First-principles data

Task: estimate the r²SCAN result for Ca5Cu2Ga (space group I4/mcm).
Answer: Ca 3d partial density of states at the Fermi level per eV per Ca atom 0.42, Cu 3d partial density of states at the Fermi level per eV per Cu atom 0.046, Ga 4s partial density of states at the Fermi level per eV per Ga atom 0.020 and Ga 4p partial density of states at the Fermi level per eV per Ga atom 0.84

Q: What does r²SCAN give for Mg5NiPd6 (space group Immm)?
A: The Ni 3d partial density of states at the Fermi level per eV per Ni atom is 1.28 and the Pd 4d partial density of states at the Fermi level per eV per Pd atom is 0.19.